DFT results

| Crystal | Symmetry | System | Method | Remark | Result |
|---|---|---|---|---|---|
| amorphous In-Ga-Zn oxide (In:Ga:Zn = 3:1:2) | - | O atom (bonded to 1 In and 3 Zn; 3.95 Å from the defect) at an O vacancy (charge 0; the missing O was bonded to 1 In, 1 Ga and 2 Zn; nearest metals Ga at 1.8 Å, Zn at 1.9 Å, Zn at 2.4 Å, In at 2.5 Å and In at 3.4 Å) | LAK on r2SCAN geometries | such values missed their lab check; a learned potential made the glass | electric quadrupole coupling constant C_Q of the O-17 nucleus 2.22 MHz |
| Ni2Al3 | P-3m1 | (11-21) surface, outer planes as cut: Ni/Al/Ni/Al at depths of 0.0/0.3/0.5/0.9 Å, axes: 4.0 × 4.0 × 4.9 Å | RPBE//rev-vdW-DF2 | not checked against measurements | surface energy (at mid-range chemical potentials) 2.17 J/m^2 |
| acetic acid adsorbed on fluorinated bixbyite Y2O3(111), with 3.1 bridging F per nm² | - | coverage 0.52 per nm², reacted: split into C2H3O2 (on Y) and H (on O), 1 O-H bond opened | ωB97M-V//r2SCAN+rVV10 | not checked against measurements; other products may be lower | energy change on reactive adsorption of the gas-phase molecule (negative if exothermic) -2.79 eV |
| Ge(100)-2×1 saturated with one OH and one H per dimer (OH groups aligned on one side of the row) | - | band of the rock of CH3 bonded to C (mixed with the rock of CH2 bonded to C and N; the 3rd highest in wavenumber of 3 such; one mode per cell) at the reacting site after the step O-H* + Hf(NEtMe)4 → O-Hf(NEtMe)3* + HNEtMe, 1.3 nm² cell | PBEsol | the product may have lower forms | ω$_{harm}$ 776 cm⁻¹ |
| bare molybdenum(110) | - | reaction tBuCOOH → C5H9O* + O* + H* (in which further bonds part too; tBuCOOH = pivalic acid), 1.12 nm² cell, gas at 10 Pa | transition-state theory on r2SCAN+rVV10 | this method missed its lab check on sticking probabilities; other bonds change too | base-10 logarithm of the reverse rate coefficient in s⁻¹ at 250 °C -16.4 |
| gaseous MgHCl | - | name: chlorohydridomagnesium | ωB97M-V//ωB97X-D3(BJ) | - | weight of Mg-centered 3s orbitals in the relaxed anion's excess-electron orbital 45 %; weight of H-centered 1s orbitals in the relaxed anion's excess-electron orbital 16 %; weight of Cl-centered 3p orbitals in the relaxed anion's excess-electron orbital 4 %; residual weight of the relaxed anion's extra-electron orbital after projecting out the occupied free-atom shells 34 %; rms radius of the anion orbital holding the extra electron after geometry relaxation 2.5 Å |
| MgCl2(10-14) | - | reaction Mg* + 2 Cl* + 2 HI(g) → Mg vacancy + MgI2(g) + 2 HCl(g) at a top Mg atom (originally bonded to 5 Cl), 1.56 nm² cell | HSE06-D3(BJ)//r2SCAN+rVV10 | r2SCAN+rVV10 missed its lab check on which materials etch | overall reaction energy, normalised to the number of atoms removed 3.24 eV |
| cleavage of the Si–Sn bond by aqueous F⁻ in the SiH$_2$(OH)-SnH$_3$ cluster model of SiGeSn | - | 3 further explicit waters, etchant at 1 mol/L, direct path with no adduct | DLPNO-CCSD(T)/CBS//B3LYP-D4 plus ωB97M-V/SMD solvation | this method missed its lab check; the change with temperature is unreliable; a lower path may exist | log10 of the Eyring rate constant per bond (s⁻¹) at 80 °C and 1 M etchant 3.1 |
| clean (111) surface of rhodium | - | C atom (bonded to 3 H and C; one of 2 alike) of intact adsorbed Ru(EtCp)2, coverage 1.01 per nm² | r2SCAN ΔSCF on r2SCAN+rVV10 geometries | its lab check passed, but had no case like this; partly dissociated, with a bond stretched by over 18% | binding energy of the C 1s photoemission line (zero at the Fermi level, calibrated using one measured line) 284.36 eV |
| an isolated pair of neutral Mg and P atoms | - | lowest electronic state found, head-on collision, by centre-of-mass energy | scalar-relativistic CCSD(T) | not checked against measurements | distance of closest approach at 3 eV 1.743 Å; distance of closest approach at 10 eV 1.475 Å; distance of closest approach at 30 eV 1.137 Å; distance of closest approach at 100 eV 0.817 Å; distance of closest approach at 300 eV 0.597 Å; distance of closest approach at 1000 eV 0.377 Å |
| transition state of the gas-phase reaction HCl + SiH3OSiOSiH3 → SiHCl(OSiH3)2 | - | singlet path; second reactant: a molecular model of a twofold Si, which is a silylene; surface modeled: silica | ωB97X-D3(BJ) | - | bond-breaking H···Cl distance 1.61 Å; Mayer bond order (MBO) of the H–Cl bond being broken 0.39; incipient H–Si bond distance 1.63 Å; BO_Mayer(H–Si) of the forming bond 0.57; incipient Si–Cl bond distance 2.66 Å; BO_Mayer(Si–Cl) of the forming bond 0.51 |
| one Cr atom on free-standing graphene with a single C vacancy under 2% biaxial tensile strain | - | where it lands | r2SCAN+rVV10 | this method missed its lab check | distance from the sheet's mid-plane 1.09 Å |
| amorphous oxide with a metal composition of In:Ga:Zn = 1:2:1 | - | O atom (bonded to 1 In and 2 Ga; 3.50 Å from the defect) at an O vacancy (charge +2; the missing O was bonded to 1 In and 2 Ga; nearest metals Ga at 2.0 Å, In at 2.4 Å, Ga at 2.6 Å, Zn at 2.6 Å and In at 3.2 Å) | r2SCAN | not checked against measurements; a learned potential made the glass; includes a lasting rearrangement of the glass; without the cell's charged background, about 0.2 eV higher per unit of positive charge; with the core hole its sign may differ | initial-state O 1s core-level binding energy shift relative to the O average in the defect-free film 0.54 eV; O 1s BE shift (initial state only, same atom, defective minus pristine) -0.17 eV |
| cluster of 4 W atoms on a WSe$_2$ monolayer | - | unreacted with the surface | rev-vdW-DF2 | the same calculation in r2SCAN+rVV10 missed its lab check | energy of the heaped or upright form less the flat-lying form -0.85 eV |
| an isolated pair of neutral Al and Ta atoms | - | lowest electronic state found | scalar-relativistic r2SCAN | - | energy gap between the two lowest electronic configurations found at 0.4 Å 0.53 eV; energy gap between the two lowest electronic configurations found at 0.45 Å 0.23 eV; energy gap between the two lowest electronic configurations found at 0.5 Å 0.26 eV; energy gap between the two lowest electronic configurations found at 0.9 Å 0.42 eV; energy gap between the two lowest electronic configurations found at 1 Å 0.21 eV; energy gap between the two lowest electronic configurations found at 1.1 Å 0.58 eV |
| adlayer of RuCp on Ru/Si-terminated CsCl-type RuSi(110) | - | 1.7 nm² cell | RPBE//rev-vdW-DF2 | not checked against measurements | mean formation energy per adsorbate at 0.6 per nm², against Ru(s), CH$_4$(g) and H$_2$(g) 6.53 eV; mean formation energy per adsorbate at 1.2 per nm², against Ru(s), CH$_4$(g) and H$_2$(g) 6.61 eV; mean formation energy per adsorbate at 1.8 per nm², against Ru(s), CH$_4$(g) and H$_2$(g) 6.66 eV; mean formation energy per adsorbate at 2.4 per nm², against Ru(s), CH$_4$(g) and H$_2$(g) 6.74 eV; mean formation energy per adsorbate at 2.9 per nm², against Ru(s), CH$_4$(g) and H$_2$(g) 6.93 eV; mean formation energy per adsorbate at 3.5 per nm², against Ru(s), CH$_4$(g) and H$_2$(g) 7.19 eV |
| amorphous InGaZnO4 (cooled at 3 K/ps) | - | Ga atom (neighbours O at 1.85, 1.87 and 1.87 Å; nearest metal Ga at 3.15 Å; 1.87 Å from the defect) with the most spin in its sphere at an O vacancy (charge +1; the missing O was bonded to 1 In, 1 Ga and 1 Zn; nearest metals Ga at 1.9 Å, In at 2.1 Å, Zn at 2.2 Å, Ga at 3.6 Å and Ga at 3.7 Å) | r2SCAN | not checked against measurements; a learned potential made the glass; this method's Ga and In couplings were 30 to 70% too small in two measured radicals; the isotropic part lacks core polarization; this form is never the stable one in HSE06 | isotropic hyperfine parameter for ⁶⁹Ga 2446 MHz; smallest-magnitude principal value of the ⁶⁹Ga hyperfine tensor 2376 MHz; ⁶⁹Ga hyperfine principal value (intermediate in magnitude) 2377 MHz; principal value of A(⁶⁹Ga) with the largest magnitude 2584 MHz |
| chlorine substituting for oxygen in amorphous indium gallium zinc oxide (In:Ga:Zn = 3:2:1) | - | at an O site originally bonded to Ga at 1.88 Å, Ga at 1.89 Å, In at 2.25 Å, In at 2.29 Å | HSE06 (relaxed in HSE06) | a learned potential made the glass; not checked against measurements; one site in one model | reaction energy E$_r$ for occupying the vacant O site from ½Cl$_2$ (charge state going from 0 to +1, electron chemical potential at the CBM, negative if downhill) -0.85 eV; reaction energy E$_r$ for occupying the vacant O site from ½Cl$_2$ (charge state going from +2 to +1, electron chemical potential at the CBM, negative if downhill) -1.32 eV |
| the gas-phase ion-pair formation e⁻ + MnOF2 → MnOF⁺ + F⁻ + e⁻ | - | - | ωB97M-V//ωB97X-D3(BJ) | not checked against measurements; spin-contaminated | thermochemical reaction threshold ΔE(0 K) 11.05 eV |
| bare, unpassivated (110) RuAl | - | Ga atom (bonded to 2 C, and to 2 Ru and Al of the surface) of intact adsorbed GaEt3, coverage 1.00 per nm² | RPBE ΔSCF on r2SCAN+rVV10 geometries | not checked against measurements; partly dissociated, with a bond stretched by over 18%; at best metastable, as a reacted form is lower | core-level Ga 2p3/2 binding-energy shift (relative to Ga bonded to 3 C in gaseous GaEt3, after adding the adsorbate-free surface's work function) -1.90 eV |
| gaseous SbHMe | - | name: hydrido(methyl)antimony | binary-encounter-Bethe (BEB) theory on Hartree-Fock orbitals with an ωB97M-V threshold | not checked against measurements | electron-impact ionisation rate coefficient for Maxwellian electrons at kT = 2 eV 6.2e-16 m³/s; electron-impact ionisation rate coefficient for Maxwellian electrons at kT = 3 eV 3.7e-15 m³/s; electron-impact ionisation rate coefficient for Maxwellian electrons at kT = 5 eV 1.8e-14 m³/s; electron-impact ionisation rate coefficient for Maxwellian electrons at kT = 10 eV 7.6e-14 m³/s |
| the aqueous cleavage of the Si-O bond of SiF3-OSiF3 (a cluster model of SiO2) by HF | - | 3 further explicit waters, etchant at 1 mol/L, associative path | ωB97M-V/SMD//B3LYP-D4 | this method missed its lab check | gas-phase electronic energy term in the Gibbs free energy barrier ΔG‡ at 25 °C 5.6 kJ/mol; contribution of implicit solvation to the free energy of activation at 25 °C -35.8 kJ/mol; zero-point energy contribution to the Gibbs free energy of activation at 25 °C -0.3 kJ/mol; thermal contribution to the activation enthalpy (excluding zero-point energy) at 25 °C 1.0 kJ/mol; activation entropy term −TΔS‡ at 25 °C 52.1 kJ/mol |
| freestanding (111)-oriented film of cubic ZrO$_2$ (P$\bar{4}$3m, 5 cation layers thick) | - | with 2 H2O taken up on each face per 45 Å² cell | r2SCAN+rVV10 | not checked against measurements; the film left that phase as it relaxed, and what it became depends on the search; sensitive to the arrangement of H | separation of cation layers 1 and 2 (layer 1 at the face with the higher vacuum level) 3.067 Å; separation of cation layers 2 and 3 (layer 1 at the face with the higher vacuum level) 3.002 Å; separation of cation layers 3 and 4 (layer 1 at the face with the higher vacuum level) 2.989 Å; separation of cation layers 4 and 5 (layer 1 at the face with the higher vacuum level) 3.001 Å |
| dinickel boride | I4/mcm | averaged over orientations, single crystal with fully diffuse surfaces | r2SCAN + a Boltzmann size-effect model | not checked against measurements; its bulk resistivity comes from a calculation that missed its lab check | resistivity of a 5 nm wide square wire at 295 K 25.5 μΩ·cm; resistivity of a 10 nm wide square wire at 295 K 16.8 μΩ·cm; resistivity of a 20 nm wide square wire at 295 K 12.4 μΩ·cm; resistivity of a 50 nm wide square wire at 295 K 9.86 μΩ·cm |
| Pt(111) + 1.2 Br/nm² (adsorbed on the bare surface) | - | reaction 1/2 Br2(g) → Br(surface), 0.80 nm² cell | r2SCAN+rVV10 | this method missed its lab check; r2SCAN+rVV10's magnetism here may be an artefact | average reaction energy from zero to this coverage -1.77 eV |
| a-TiO$_2$ with an OH site density of 4.1 sites/nm² | - | reaction O-H* + HfCpCl3 → O-Hf(C5H5)Cl2* + HCl (HfCpCl3 = trichloro(cyclopentadienyl)hafnium), 1.46 nm² cell, gas at 10 Pa | transition-state theory on ωB97M-V//r2SCAN+rVV10 | r2SCAN+rVV10 missed its lab check on sticking probabilities; one patch of a glass that a learned potential made; with estimated vibrations | Arrhenius activation energy of the reaction from the adsorbed state at 250 °C 0.66 eV; lg(k/s⁻¹) for the reaction starting from the adsorbed state, 250 °C 6.6; base-10 logarithm of the reverse rate coefficient in s⁻¹ at 250 °C 10.2; log10 of the reaction probability per impingement at T = 250 °C 0.0 |
| Cu2Sb | P4/nmm | r2SCAN structure | HSE06 + Boltzmann transport with a constant mean free path | not checked against measurements | Δρ$_⊥$/ρ$_0$ (orbital, averaged over three axes, Bλ = 100 T·nm) 1.1 %; Δρ$_⊥$/ρ$_0$ (orbital, averaged over three axes, Bλ = 1000 T·nm) 32 %; longitudinal orbital MR (three-axis average, field × mean free path = 100 T nm) 0.45 %; longitudinal orbital MR (three-axis average, field × mean free path = 1000 T nm) 13 % |
| aqueous Si(OH)$_3$-OPO(OH)$_2$ + H2O reaction (Si–O cleavage, cluster model of phosphosilicate glass) | - | 3 further explicit waters, in pure water, associative path | ωB97M-V/SMD//B3LYP-D4 | this method missed its lab check | reactant complex (RC) electronic energy relative to infinitely separated reactants -78.1 kJ/mol; electronic energy of the first saddle point (Si–O bond formation) measured from the separated reactants -45.4 kJ/mol; electronic energy change from the separated reactants to the first intermediate (adduct) -48.4 kJ/mol; electronic energy of the second saddle point (H transfer) relative to the separated-reactant asymptote -30.2 kJ/mol; ΔE$_{el}$(separated reactants → adduct IM2) -41.0 kJ/mol; electronic energy of the silicon–oxygen bond cleavage transition state (TS3) referenced to the infinitely separated reactants -38.4 kJ/mol |
| F⁻ + VO$_2$⁺ ion-pair channel of gas-phase VO$_2$F under electron impact | - | - | PBE0-D3(BJ)//ωB97X-D3(BJ) | not checked against measurements | thermochemical reaction threshold ΔE(0 K) 11.04 eV |
| gaseous GeH3(OtBu) | - | name: (tert-butoxy)germane | PBE0-D3(BJ)//ωB97X-D3(BJ) | not checked against measurements | VIE 9.40 eV; adiabatic ionization energy 8.88 eV |
| amorphous In-Ga-Zn oxide (In:Ga:Zn = 2:2:1) | - | In atom (neighbours O at 2.08, 2.18, 2.19 and 2.22 Å; H at 1.76 Å; nearest metal In at 3.30 Å; 1.76 Å from the defect) at interstitial H (charge -1; as H on metal; nearest metals In at 1.8 Å, In at 2.0 Å, Ga at 2.8 Å, In at 3.1 Å and Zn at 3.2 Å) | r2SCAN ΔSCF | not checked against measurements; a learned potential made the glass; usually not the lowest form at this charge; without the cell's charged background, about 0.2 eV higher per unit of positive charge | In 3d core-level shift (CLS) from the mean In binding energy in the pristine film 0.03 eV |
| pristine NiSi(010) in the Pnma setting with b as the smallest lattice parameter | - | C atom (bonded to H and 2 C, and to Si of the surface; one of 3 alike) of intact adsorbed aniline, coverage 0.89 per nm² | PBEsol ΔSCF on r2SCAN+rVV10 geometries | its lab check passed, but had no case like this; the thin slab distorts; the surface is metastable, as it has a lower form | binding energy of the C 1s photoemission line (zero at the Fermi level, calibrated using one measured line) 284.86 eV |